Calculated properties

W2MoTe6 (P3m1), neutral Te vacancy (site 6 of 6), 36-atom cell | r2SCAN+rVV10 (remark: doubtful: the k-mesh, or the interpolation on it, may be too coarse) | mean outward NN displacement Δr around the defect -0.347 Å | max. displacement of host atoms 0.392 Å
KCNSe (No. 14), Na dopant on a K site, 1 in 8 | hybrid DFT (HSE06) | substitutional energy 0.39 eV
Cu2InGaS4 (I-42m) | PET-OMat-S (machine-learned potential) | elastic constant C44 41.29 GPa | VRH Poisson's ratio 0.314
Ba4MnNi3As4N2 (No. 1) | DFT (PBEsol) | enthalpy of formation -0.76 eV per atom
quaternary Heusler CrFeCoGe, (110)-oriented surface, 4.0 Å film | hybrid DFT (HSE06) | electronic DOS in a window of about ±0.2 eV centered on the Fermi energy 0.308 states/eV per atom | degree of spin polarisation around E_F 50.64 % | maximum spin magnetic moment on a single atom 3.503 Bohr magnetons
MoPAs (No. 12), neutral As vacancy, 36-atom cell | DFT (PBEsol) | electronic DOS in a window of about ±0.4 eV centered on the Fermi energy 0.399 states/eV per atom
YTiIr2Al (No. 119) | MACE-MPA-0 (machine-learned potential) | VRH shear modulus G 33.98 GPa | modulus of elasticity (Hill average) 94.15 GPa | elastic constant C11 165.7 GPa | elastic constant C12 110.5 GPa | elastic constant C13 123.4 GPa | elastic constant C33 199.5 GPa
Hf3VCN3 (No. 38), neutral vanadium on the Hf site (next to 1 C and 5 N), 32-atom cell | DFT (r2SCAN) (remark: doubtful) | electronic DOS in a window of about ±0.4 eV centered on the Fermi energy 0.274 states/eV per atom | net spin magnetisation per cell 9.44 Bohr magnetons | maximum spin magnetic moment on a single atom 1.966 Bohr magnetons
GaAlBN3 (No. 9), neutral B on the Al site, 36-atom cell | DD-PBE0 | computed widest band gap in the vicinity of the Fermi level 5.469 eV | computed HOMO-LUMO energy gap ΔE_HL 5.469 eV
rhombohedral LaGaO3, Ta dopant on a La site, 1 in 8 | DFT (r2SCAN) | net spin magnetisation per cell 2 Bohr magnetons
MgPd2Ag (No. 123) | HSEsol (remark: doubtful: the average over energy may be far from the value at the Fermi level itself, and can even change the other way) | electronic DOS in a window of about ±0.4 eV centered on the Fermi energy 0.222 states/eV per atom
Sr2CuP2O8 (No. 12) | HISS (remark: not the ground state) | maximum spin magnetic moment on a single atom 0.799 Bohr magnetons
MnFe2F8 (No. 121), (101)-oriented surface, 4.3 Å film | hybrid DFT (HSE06) (remark: not the ground state) | computed band gap 3.04 eV
ordered Hf0.5Zr0.5Sb0.5As0.5 (No. 164) | DFT (r2SCAN) | lattice parameter a 3.918 Å | cell length c 13.26 Å
PdAu (No. 51), neutral Au vacancy, 32-atom cell | PBEsol+DMFT | highest long-lived on-site d-electron moment in the paramagnetic (PM) phase 0.066 Bohr magnetons | maximum short-time (τ = 0) d-shell moment 0.644 Bohr magnetons
La3Pd2CuAl3 (No. 189), (10-10)-oriented surface, 18.8 Å film | BLYP (remark: doubtful: it includes the strain energy of another functional's geometry) | surface energy σ 0.86 J m-2